Relaxed structures from a DFT study of the etch step (*Si)3Si(OCH3) + HCl(g) → (*Si)2SiCl(OCH3) + *SiH (HCl breaking the Si-Si back bond) on Si(111), with one H on each top Si atom

They can include metastable forms, forms that only their symmetry keeps from distorting, and reference structures, such as a clean host or a free molecule. Many lattices were held, and may come from another functional. Learned potentials proposed many of the starting structures, and made any amorphous part.

A slab (1 C, 1 Cl, 21 H, 1 O and 54 Si atoms), relaxed in r2SCAN+rVV10 with the first 27 atoms held:
78
Lattice="11.531 0 0 -5.7655 9.9861 0 0 0 27.5" pbc="T T F"
H 1.922 1.11 6
H 5.765 1.11 6
H 9.609 1.11 6
H 0 4.438 6
H 3.844 4.438 6
H 7.687 4.438 6
H -1.922 7.767 6
H 1.922 7.767 6
H 5.766 7.767 6
Si 1.922 1.11 7.496
Si 5.765 1.11 7.496
Si 9.609 1.11 7.496
Si 0 4.438 7.496
Si 3.844 4.438 7.496
Si 7.687 4.438 7.496
Si -1.922 7.767 7.496
Si 1.922 7.767 7.496
Si 5.766 7.767 7.496
Si 0 0 8.28
Si 3.844 0 8.28
Si 7.687 0 8.28
Si -1.922 3.329 8.28
Si 1.922 3.329 8.28
Si 5.766 3.329 8.28
Si -3.844 6.657 8.28
Si 0 6.657 8.28
Si 3.844 6.657 8.28
Si -0.007 0.011 10.625
Si 7.692 0.012 10.624
Si -1.921 3.339 10.628
Si 1.928 3.332 10.632
Si 5.762 3.33 10.632
Si 0.026 6.635 10.643
Si 7.665 6.636 10.644
Si 3.847 6.667 10.647
Si -1.924 9.936 10.578
Si 3.845 2.155 11.31
Si 0.002 2.232 11.414
Si 7.689 2.232 11.415
Si -1.919 5.556 11.421
Si -3.851 8.871 11.373
Si 0.005 8.871 11.364
Si 3.842 8.891 11.428
Si 1.96 5.539 11.489
Si 5.735 5.536 11.489
Si 3.847 2.137 13.622
Si -3.821 8.942 13.701
Si -0.025 8.941 13.688
Si 0.001 2.268 13.764
Si 7.692 2.265 13.767
H 3.85 3.623 13.794
Si -1.914 5.589 13.772
Si 3.837 8.92 13.782
Si 1.908 5.634 13.874
Si 5.79 5.623 13.873
Si 5.767 1.147 14.487
Si 1.925 1.153 14.493
Si 9.614 1.156 14.528
Si -1.92 7.825 14.491
Si 1.857 7.888 14.532
Si 5.817 7.881 14.517
Si -0.005 4.476 14.567
Si 7.711 4.476 14.565
Si 3.844 5.18 15.158
H 1.975 1.114 15.983
H 5.723 1.083 15.977
H 9.617 1.156 16.024
H -1.915 7.855 15.986
H 1.718 8.013 16.01
H 5.932 7.991 15.998
H -0.047 4.442 16.061
H 7.755 4.447 16.059
O 3.756 6.438 16.225
Cl 3.883 3.576 16.505
C 4.263 6.553 17.545
H 5.33 6.309 17.585
H 4.124 7.59 17.857
H 3.719 5.89 18.222

A slab (1 C, 1 Cl, 21 H, 1 O and 54 Si atoms), relaxed in r2SCAN+rVV10 with the first 27 atoms held:
78
Lattice="11.531 0 0 -5.7655 9.9861 0 0 0 27.5" pbc="T T F"
H 1.922 1.11 6
H 5.765 1.11 6
H 9.609 1.11 6
H 0 4.438 6
H 3.844 4.438 6
H 7.687 4.438 6
H -1.922 7.767 6
H 1.922 7.767 6
H 5.766 7.767 6
Si 1.922 1.11 7.496
Si 5.765 1.11 7.496
Si 9.609 1.11 7.496
Si 0 4.438 7.496
Si 3.844 4.438 7.496
Si 7.687 4.438 7.496
Si -1.922 7.767 7.496
Si 1.922 7.767 7.496
Si 5.766 7.767 7.496
Si 0 0 8.28
Si 3.844 0 8.28
Si 7.687 0 8.28
Si -1.922 3.329 8.28
Si 1.922 3.329 8.28
Si 5.766 3.329 8.28
Si -3.844 6.657 8.28
Si 0 6.657 8.28
Si 3.844 6.657 8.28
Si 0.002 0.001 10.626
Si 7.688 0 10.627
Si -1.921 3.33 10.626
Si 1.923 3.328 10.629
Si 5.768 3.329 10.629
Si 0.002 6.653 10.629
Si 3.845 6.658 10.63
Si 7.686 6.654 10.63
Si -1.921 9.983 10.623
Si 0 2.22 11.411
Si 3.846 2.216 11.405
Si 7.691 2.219 11.412
Si -1.922 5.546 11.417
Si 1.928 5.545 11.421
Si 5.762 5.545 11.422
Si -3.843 8.875 11.407
Si 0.001 8.874 11.404
Si 3.846 8.878 11.411
Si -0.002 8.876 13.749
Si 0.003 2.219 13.759
Si 3.848 2.19 13.752
Si 7.689 2.22 13.76
Si -1.924 5.547 13.768
Si 1.926 5.545 13.778
Si 5.761 5.545 13.781
Si -3.838 8.878 13.753
Si 3.846 8.881 13.761
Si 1.918 1.103 14.525
Si 5.778 1.1 14.523
Si 9.612 1.113 14.523
Si -0.002 4.435 14.528
Si 3.842 4.396 14.526
Si 7.688 4.435 14.532
Si -1.919 7.768 14.523
Si 1.919 7.776 14.514
Si 5.773 7.775 14.517
H 1.912 1.097 16.017
H 5.787 1.09 16.015
H 9.612 1.111 16.018
H -0.004 4.429 16.024
H 7.694 4.429 16.027
H -1.917 7.778 16.018
H 1.901 7.811 16.009
H 5.793 7.803 16.012
O 3.84 4.232 16.195
H 4.237 6.182 16.833
H 2.549 5.633 17.037
C 3.599 5.33 17.085
H 3.891 2.842 17.222
H 3.832 4.99 18.095
Cl 3.899 1.976 18.208

A slab (1 C, 1 Cl, 21 H, 1 O and 54 Si atoms), relaxed in r2SCAN+rVV10 with the first 27 atoms held:
78
Lattice="11.531 0 0 -5.7655 9.9861 0 0 0 27.5" pbc="T T F"
H 1.922 1.11 6
H 5.765 1.11 6
H 9.609 1.11 6
H 0 4.438 6
H 3.844 4.438 6
H 7.687 4.438 6
H -1.922 7.767 6
H 1.922 7.767 6
H 5.766 7.767 6
Si 1.922 1.11 7.496
Si 5.765 1.11 7.496
Si 9.609 1.11 7.496
Si 0 4.438 7.496
Si 3.844 4.438 7.496
Si 7.687 4.438 7.496
Si -1.922 7.767 7.496
Si 1.922 7.767 7.496
Si 5.766 7.767 7.496
Si 0 0 8.28
Si 3.844 0 8.28
Si 7.687 0 8.28
Si -1.922 3.329 8.28
Si 1.922 3.329 8.28
Si 5.766 3.329 8.28
Si -3.844 6.657 8.28
Si 0 6.657 8.28
Si 3.844 6.657 8.28
Si 0.001 0.001 10.626
Si 7.688 0.002 10.627
Si 1.923 3.328 10.629
Si 5.769 3.33 10.629
Si 9.608 3.328 10.628
Si -3.844 6.656 10.629
Si 0.003 6.651 10.627
Si 3.846 6.658 10.629
Si -1.923 9.985 10.623
Si 0.001 2.22 11.414
Si 3.847 2.218 11.406
Si 7.689 2.219 11.42
Si -1.921 5.546 11.412
Si 1.93 5.545 11.421
Si 5.764 5.547 11.419
Si -3.843 8.877 11.412
Si 0 8.872 11.396
Si 3.845 8.878 11.41
Si -0.006 8.875 13.737
Si 0.002 2.219 13.765
Si 3.849 2.201 13.754
Si 7.686 2.221 13.772
Si -1.926 5.547 13.761
Si 1.924 5.548 13.779
Si 5.764 5.548 13.776
Si -3.841 8.88 13.761
Si 3.843 8.883 13.759
Si 1.923 1.11 14.528
Si 5.77 1.093 14.52
Si 9.61 1.113 14.528
Si -0.006 4.438 14.526
Si 3.845 4.41 14.529
Si 7.689 4.44 14.536
Si -1.919 7.767 14.518
Si 1.914 7.781 14.509
Si 5.767 7.775 14.52
H 1.93 1.107 16.022
H 5.758 1.057 16.01
H 9.614 1.104 16.023
H -0.015 4.436 16.022
H 7.704 4.448 16.028
H -1.907 7.773 16.013
H 1.89 7.824 16.003
H 5.775 7.794 16.015
O 3.852 4.276 16.204
H 2.328 5.513 16.901
H 3.956 6.251 16.888
C 3.394 5.328 17.064
H 5.008 3.447 17.219
H 3.553 5.005 18.093
Cl 5.797 3.041 18.186

A slab (1 C, 1 Cl, 21 H, 1 O and 54 Si atoms), relaxed in r2SCAN+rVV10 with the first 27 atoms held:
78
Lattice="11.531 0 0 -5.7655 9.9861 0 0 0 27.5" pbc="T T F"
H 1.922 1.11 6
H 5.765 1.11 6
H 9.609 1.11 6
H 0 4.438 6
H 3.844 4.438 6
H 7.687 4.438 6
H -1.922 7.767 6
H 1.922 7.767 6
H 5.766 7.767 6
Si 1.922 1.11 7.496
Si 5.765 1.11 7.496
Si 9.609 1.11 7.496
Si 0 4.438 7.496
Si 3.844 4.438 7.496
Si 7.687 4.438 7.496
Si -1.922 7.767 7.496
Si 1.922 7.767 7.496
Si 5.766 7.767 7.496
Si 0 0 8.28
Si 3.844 0 8.28
Si 7.687 0 8.28
Si -1.922 3.329 8.28
Si 1.922 3.329 8.28
Si 5.766 3.329 8.28
Si -3.844 6.657 8.28
Si 0 6.657 8.28
Si 3.844 6.657 8.28
Si 0.002 0.001 10.626
Si 7.686 -0.001 10.626
Si -1.921 3.328 10.628
Si 1.923 3.329 10.628
Si 5.767 3.33 10.628
Si 0.004 6.653 10.631
Si 3.843 6.657 10.629
Si 7.687 6.656 10.63
Si -1.921 9.983 10.623
Si 0.001 2.219 11.414
Si 3.846 2.216 11.401
Si 7.688 2.217 11.411
Si -1.921 5.546 11.415
Si 1.929 5.544 11.425
Si 5.763 5.548 11.42
Si -3.842 8.876 11.41
Si 0 8.874 11.41
Si 3.844 8.878 11.409
Si 3.847 2.203 13.745
Si 0.004 2.219 13.764
Si 7.685 2.21 13.76
Si -1.918 5.549 13.766
Si 1.932 5.543 13.783
Si 5.751 5.554 13.776
Si -3.839 8.882 13.757
Si -0.002 8.876 13.758
Si 3.842 8.88 13.757
Si 1.926 1.109 14.526
Si 5.765 1.103 14.525
Si 9.612 1.11 14.522
Si 0.002 4.436 14.529
Si 3.848 4.397 14.548
Si 7.684 4.435 14.5
Si -1.923 7.768 14.526
Si 1.92 7.772 14.52
Si 5.77 7.781 14.516
H 1.933 1.104 16.019
H 5.764 1.103 16.019
H 9.61 1.104 16.017
H -0.01 4.432 16.025
H 7.699 4.399 16.003
H -1.923 7.77 16.021
H 1.911 7.803 16.014
H 5.778 7.811 16.01
O 3.877 4.208 16.19
H 4.25 6.149 16.882
C 3.657 5.26 17.126
H 2.597 5.535 17.153
H 7.378 5.615 17.339
H 3.96 4.899 18.11
Cl 7.272 6.393 18.359

A slab (1 C, 1 Cl, 21 H, 1 O and 54 Si atoms), relaxed in r2SCAN+rVV10 with the first 27 atoms held:
78
Lattice="11.531 0 0 -5.7655 9.9861 0 0 0 27.5" pbc="T T F"
H 1.922 1.11 6
H 5.765 1.11 6
H 9.609 1.11 6
H 0 4.438 6
H 3.844 4.438 6
H 7.687 4.438 6
H -1.922 7.767 6
H 1.922 7.767 6
H 5.766 7.767 6
Si 1.922 1.11 7.496
Si 5.765 1.11 7.496
Si 9.609 1.11 7.496
Si 0 4.438 7.496
Si 3.844 4.438 7.496
Si 7.687 4.438 7.496
Si -1.922 7.767 7.496
Si 1.922 7.767 7.496
Si 5.766 7.767 7.496
Si 0 0 8.28
Si 3.844 0 8.28
Si 7.687 0 8.28
Si -1.922 3.329 8.28
Si 1.922 3.329 8.28
Si 5.766 3.329 8.28
Si -3.844 6.657 8.28
Si 0 6.657 8.28
Si 3.844 6.657 8.28
Si 0.001 0.001 10.625
Si 7.687 0.001 10.627
Si -1.922 3.33 10.627
Si 1.922 3.33 10.628
Si 5.766 3.329 10.629
Si 0.002 6.655 10.63
Si 3.845 6.658 10.629
Si 7.687 6.655 10.629
Si -1.921 9.984 10.623
Si 0 2.22 11.411
Si 3.844 2.217 11.406
Si 7.689 2.22 11.413
Si -1.921 5.546 11.416
Si 1.929 5.546 11.422
Si 5.763 5.547 11.42
Si -3.842 8.876 11.405
Si 0.001 8.876 11.408
Si 3.845 8.878 11.411
Si -3.838 8.877 13.75
Si 0.002 2.22 13.759
Si 3.844 2.193 13.755
Si 7.687 2.219 13.762
Si -1.917 5.547 13.767
Si 1.931 5.544 13.78
Si 5.767 5.547 13.778
Si -0.003 8.878 13.754
Si 3.843 8.881 13.761
Si 1.915 1.102 14.524
Si 5.773 1.103 14.527
Si 9.611 1.113 14.523
Si 0.004 4.435 14.53
Si 3.851 4.401 14.527
Si 7.694 4.436 14.529
Si -1.921 7.768 14.522
Si 1.918 7.774 14.516
Si 5.772 7.778 14.514
H 1.907 1.09 16.015
H 5.778 1.094 16.019
H 9.612 1.109 16.017
H -0.004 4.429 16.025
H 7.697 4.431 16.025
H -1.922 7.775 16.017
H 1.9 7.799 16.011
H 5.79 7.814 16.008
O 3.854 4.246 16.198
H 3.505 6.211 16.821
H 5.177 5.618 17.038
C 4.119 5.344 17.082
H 3.791 2.865 17.229
H 3.871 5.019 18.093
Cl 3.775 2 18.217

A slab (1 C, 1 Cl, 21 H, 1 O and 54 Si atoms), relaxed in r2SCAN+rVV10 with the first 27 atoms held:
78
Lattice="11.531 0 0 -5.7655 9.9861 0 0 0 27.5" pbc="T T F"
H 1.922 1.11 6
H 5.765 1.11 6
H 9.609 1.11 6
H 0 4.438 6
H 3.844 4.438 6
H 7.687 4.438 6
H -1.922 7.767 6
H 1.922 7.767 6
H 5.766 7.767 6
Si 1.922 1.11 7.496
Si 5.765 1.11 7.496
Si 9.609 1.11 7.496
Si 0 4.438 7.496
Si 3.844 4.438 7.496
Si 7.687 4.438 7.496
Si -1.922 7.767 7.496
Si 1.922 7.767 7.496
Si 5.766 7.767 7.496
Si 0 0 8.28
Si 3.844 0 8.28
Si 7.687 0 8.28
Si -1.922 3.329 8.28
Si 1.922 3.329 8.28
Si 5.766 3.329 8.28
Si -3.844 6.657 8.28
Si 0 6.657 8.28
Si 3.844 6.657 8.28
Si 3.851 0.036 10.644
Si 1.913 3.325 10.648
Si 5.76 3.334 10.633
Si 9.603 3.318 10.626
Si 0.034 6.648 10.644
Si -3.797 6.684 10.578
Si 3.845 6.651 10.632
Si 1.913 9.982 10.628
Si 5.753 9.985 10.624
Si 5.824 5.582 11.31
Si -0.012 2.21 11.429
Si 7.675 2.214 11.414
Si -1.912 5.545 11.37
Si -3.84 8.885 11.369
Si -0.008 8.874 11.419
Si 3.833 8.869 11.414
Si 3.834 2.256 11.496
Si 1.951 5.523 11.492
Si 5.836 5.585 13.621
Si -1.988 5.534 13.697
Si -3.89 8.818 13.694
Si -0.035 2.192 13.783
Si 7.645 2.194 13.764
H 4.553 4.836 13.789
Si -0.038 8.86 13.769
Si 3.803 8.854 13.765
Si 3.773 2.156 13.884
Si 1.849 5.526 13.878
Si 1.844 0.989 14.541
Si 9.567 1.086 14.527
Si -0.124 4.427 14.517
Si 7.653 4.418 14.491
Si -1.971 7.737 14.491
Si 5.73 7.741 14.491
Si 5.739 1.08 14.568
Si 1.88 7.765 14.563
Si 3.2 4.062 15.169
H 1.802 0.815 16.02
H 9.566 1.085 16.023
H -0.282 4.472 15.998
H 7.672 4.482 15.981
H -1.996 7.723 15.986
H 5.799 7.733 15.981
H 5.799 1.053 16.062
H 1.888 7.823 16.057
O 2.153 3.373 16.246
Cl 4.582 4.898 16.505
C 1.817 3.804 17.557
H 1.564 4.869 17.578
H 0.949 3.226 17.88
H 2.651 3.624 18.241

A slab (1 C, 1 Cl, 21 H, 1 O and 54 Si atoms), relaxed in r2SCAN+rVV10 with the first 27 atoms held:
78
Lattice="11.531 0 0 -5.7655 9.9861 0 0 0 27.5" pbc="T T F"
H 1.922 1.11 6
H 5.765 1.11 6
H 9.609 1.11 6
H 0 4.438 6
H 3.844 4.438 6
H 7.687 4.438 6
H -1.922 7.767 6
H 1.922 7.767 6
H 5.766 7.767 6
Si 1.922 1.11 7.496
Si 5.765 1.11 7.496
Si 9.609 1.11 7.496
Si 0 4.438 7.496
Si 3.844 4.438 7.496
Si 7.687 4.438 7.496
Si -1.922 7.767 7.496
Si 1.922 7.767 7.496
Si 5.766 7.767 7.496
Si 0 0 8.28
Si 3.844 0 8.28
Si 7.687 0 8.28
Si -1.922 3.329 8.28
Si 1.922 3.329 8.28
Si 5.766 3.329 8.28
Si -3.844 6.657 8.28
Si 0 6.657 8.28
Si 3.844 6.657 8.28
Si 3.852 0.034 10.644
Si 11.518 0 10.625
Si 1.914 3.323 10.648
Si 5.762 3.335 10.632
Si 9.601 3.32 10.625
Si 0.033 6.647 10.643
Si -3.799 6.686 10.578
Si 3.843 6.65 10.633
Si 1.913 9.981 10.628
Si 5.823 5.583 11.311
Si -0.014 2.214 11.43
Si 7.676 2.213 11.414
Si -1.914 5.547 11.368
Si -3.841 8.887 11.371
Si -0.007 8.872 11.419
Si 3.833 8.869 11.415
Si 3.838 2.256 11.492
Si 1.948 5.52 11.493
Si 5.836 5.586 13.622
Si -1.991 5.537 13.693
Si -3.888 8.824 13.698
Si -0.042 2.203 13.784
Si 7.648 2.193 13.765
H 4.549 4.845 13.793
Si -0.033 8.852 13.77
Si 3.803 8.852 13.766
Si 3.788 2.164 13.878
Si 1.838 5.518 13.88
Si 1.848 1.006 14.518
Si 9.57 1.083 14.529
Si -0.138 4.432 14.539
Si 7.652 4.418 14.49
Si -1.971 7.738 14.491
Si 5.731 7.742 14.492
Si 5.744 1.073 14.564
Si 1.885 7.757 14.567
Si 3.197 4.066 15.166
H 1.811 0.848 15.999
H 9.57 1.083 16.025
H -0.314 4.485 16.017
H 7.68 4.483 15.98
H -1.994 7.722 15.986
H 5.795 7.725 15.982
H 5.798 1.05 16.059
H 1.89 7.816 16.061
O 2.069 3.509 16.237
Cl 4.609 4.839 16.508
H 3.028 2.246 17.592
C 2.247 3.012 17.555
H 1.3 2.569 17.87
H 2.515 3.825 18.234

A slab (1 C, 1 Cl, 21 H, 1 O and 54 Si atoms), relaxed in r2SCAN+rVV10 with the first 27 atoms held:
78
Lattice="11.531 0 0 -5.7655 9.9861 0 0 0 27.5" pbc="T T F"
H 1.922 1.11 6
H 5.766 1.11 6
H 9.609 1.11 6
H 0 4.438 6
H 3.844 4.438 6
H 7.687 4.438 6
H -1.922 7.767 6
H 1.922 7.767 6
H 5.766 7.767 6
Si 1.922 1.11 7.496
Si 5.766 1.11 7.496
Si 9.609 1.11 7.496
Si 0 4.438 7.496
Si 3.844 4.438 7.496
Si 7.687 4.438 7.496
Si -1.922 7.767 7.496
Si 1.922 7.767 7.496
Si 5.766 7.767 7.496
Si 0 0 8.28
Si 3.844 0 8.28
Si 7.687 0 8.28
Si -1.922 3.329 8.28
Si 1.922 3.329 8.28
Si 5.766 3.329 8.28
Si -3.844 6.658 8.28
Si 0 6.658 8.28
Si 3.844 6.658 8.28
Si -0.005 0.013 10.624
Si 7.693 0.011 10.626
Si -1.922 3.339 10.628
Si 1.929 3.331 10.632
Si 5.758 3.331 10.633
Si 0.026 6.634 10.644
Si 7.66 6.633 10.643
Si 3.844 6.667 10.648
Si -1.922 9.933 10.578
Si 3.844 2.151 11.311
Si 0.001 2.233 11.414
Si 7.686 2.233 11.414
Si -1.923 5.556 11.419
Si -3.85 8.869 11.368
Si 0.007 8.869 11.371
Si 3.846 8.892 11.429
Si 1.958 5.536 11.492
Si 5.729 5.537 11.496
Si 3.847 2.14 13.622
Si -3.816 8.946 13.694
Si -0.02 8.941 13.697
Si -0.001 2.266 13.765
Si 7.688 2.269 13.764
H 3.853 3.625 13.792
Si -1.925 5.589 13.769
Si 3.851 8.921 13.783
Si 1.907 5.622 13.879
Si 5.786 5.64 13.883
Si 5.766 1.15 14.492
Si 1.927 1.154 14.491
Si 9.609 1.158 14.527
Si -1.92 7.825 14.491
Si 1.871 7.881 14.518
Si 5.832 7.895 14.541
Si -0.017 4.476 14.563
Si 7.701 4.476 14.569
Si 3.85 5.183 15.17
H 1.97 1.097 15.981
H 5.724 1.1 15.982
H 9.609 1.159 16.023
H -1.92 7.853 15.986
H 1.753 7.994 16
H 5.962 8.02 16.019
H -0.065 4.44 16.058
H 7.754 4.437 16.062
O 3.924 6.436 16.246
Cl 3.819 3.57 16.509
H 2.343 6.197 17.587
C 3.391 6.514 17.56
H 3.455 7.556 17.879
H 3.969 5.886 18.242
